First-principles data

formula; system; functional; remark; fraction of the CBM state localized on layer 1 from the bottom [%]; fraction of the CBM state localized on layer 2 from the bottom [%]; fraction of the CBM state localized on layer 3 from the bottom [%]; fraction of the CBM state localized on layer 4 from the bottom [%]
4-layer GaS slab stacked AbbA BccB AbbA BaaB from bottom to top; stacking sequence read from the bottom up, capital letters denote anions; rev-vdW-DF2 with spin-orbit coupling; not checked against measurements; 19; 31; 31; 19